With PBEsol, we obtain for neutral Va$_{Mo}$ (next to 6 S) in a sheet of Mo$_3$S$_5$Te (27-atom cell) an out-of-plane distance between the outermost atoms of 3.578 angstrom, a mean radial displacement of the defect's first coordination shell (positive outward) of 0.002 angstrom and a maximum host-atom displacement of 0.171 angstrom.